Simulation summary

- Ca2PdSb2 [C2/m, #12]: r²SCAN+rVV10 states at Fermi level with spin-orbit coupling 0.50 per eV per atom
- SrPdAu11 [C2/m, #12]: r2SCAN meta-GGA states at Fermi level with spin-orbit coupling 0.28 per eV per atom
- Hf2Pt3Ag [P4mm, #99]: r2SCAN meta-GGA states at Fermi level with spin-orbit coupling 0.29 per eV per atom
- U4CoGa12 [Im-3m, #229]: r2SCAN meta-GGA states at Fermi level with spin-orbit coupling 0.32 per eV per atom
- La3RhIrPdSn3 [P-6]: r2SCAN meta-GGA states at Fermi level with spin-orbit coupling 0.54 per eV per atom
- TaMoIr6 [P4/mmm]: r2SCAN meta-GGA states at Fermi level with spin-orbit coupling 0.48 per eV per atom
- La2Fe3IrGe4 [P-4m2, #115]: r2SCAN meta-GGA states at Fermi level with spin-orbit coupling 0.40 per eV per atom
- Ni2Pt3 [P-1, #2]: r2SCAN meta-GGA states at Fermi level with spin-orbit coupling 0.90 per eV per atom, cohesive energy with spin-orbit coupling 4.99 eV/atom
- ScNb6Sn6 [P6/mmm, #191]: r2SCAN meta-GGA states at Fermi level with spin-orbit coupling 0.20 per eV per atom
- TaNiPt4 [Cmmm, #65]: r2SCAN meta-GGA states at Fermi level with spin-orbit coupling 0.67 per eV per atom, cohesive energy with spin-orbit coupling 5.99 eV/atom
- Na2HgPb [F-43m, #216]: r2SCAN meta-GGA states at Fermi level with spin-orbit coupling 0.11 per eV per atom
- Ba2AuGaTe5 [Cmc2_1, #36]: r²SCAN+rVV10 states at Fermi level with spin-orbit coupling 0.14 per eV per atom
- LaTiTe3 [C2/m, #12]: r²SCAN+rVV10 states at Fermi level with spin-orbit coupling 0.23 per eV per atom
- LaZnSb [P3m1]: r²SCAN+rVV10 states at Fermi level with spin-orbit coupling 0.02 per eV per atom
- NdIr2Ge2 [P4/nmm]: r2SCAN meta-GGA states at Fermi level with spin-orbit coupling 0.49 per eV per atom
- GaGe2Bi [I-42d]: r²SCAN+rVV10 states at Fermi level with spin-orbit coupling 0.09 per eV per atom
- VMn2Ir [Fm-3m]: r2SCAN meta-GGA states at Fermi level with spin-orbit coupling 0.49 per eV per atom, cohesive energy with spin-orbit coupling 4.80 eV/atom
- ZrV14W [Cmmm, #65]: r2SCAN meta-GGA states at Fermi level with spin-orbit coupling 1.15 per eV per atom, cohesive energy with spin-orbit coupling 4.83 eV/atom
- Li3Pu2HfSe6 [C2/m, #12]: r2SCAN meta-GGA states at Fermi level with spin-orbit coupling 0.54 per eV per atom
- PbCoTc2O8 [C2/m, #12]: r²SCAN+U states at Fermi level with spin-orbit coupling 0.41 per eV per atom
- HfZrMoNi [F-43m, #216]: r2SCAN meta-GGA states at Fermi level with spin-orbit coupling 0.50 per eV per atom
- Mg8PtAg2 [C2/m, #12]: r2SCAN meta-GGA states at Fermi level with spin-orbit coupling 0.33 per eV per atom
- La2RhAgAu [P21/m]: r2SCAN meta-GGA states at Fermi level with spin-orbit coupling 0.71 per eV per atom
- Hf2Ge [I4/mcm, #140]: r2SCAN meta-GGA states at Fermi level with spin-orbit coupling 0.37 per eV per atom
- TiTa2V2B6 [Cmmm, #65]: r2SCAN meta-GGA states at Fermi level with spin-orbit coupling 0.24 per eV per atom, cohesive energy with spin-orbit coupling 6.93 eV/atom
- Ge2AsTe6 [C2/c, #15]: r²SCAN+rVV10 states at Fermi level with spin-orbit coupling 0.41 per eV per atom
- MgHfCo2 [Fm-3m]: r2SCAN meta-GGA states at Fermi level with spin-orbit coupling 0.35 per eV per atom, cohesive energy with spin-orbit coupling 4.40 eV/atom
- Sc2RhSn6 [Cmmm, #65]: r2SCAN meta-GGA states at Fermi level with spin-orbit coupling 0.48 per eV per atom
- SrAu5Sb2 [Immm, #71]: r2SCAN meta-GGA states at Fermi level with spin-orbit coupling 0.32 per eV per atom
- Ti6BBi2 [P-62m, #189]: r2SCAN meta-GGA states at Fermi level with spin-orbit coupling 0.31 per eV per atom
- Mg12Au2Ga5 [C2/m]: r2SCAN meta-GGA states at Fermi level with spin-orbit coupling 0.31 per eV per atom
- BiSn4S7 [Cm, #8]: r²SCAN+rVV10 states at Fermi level with spin-orbit coupling 0.32 per eV per atom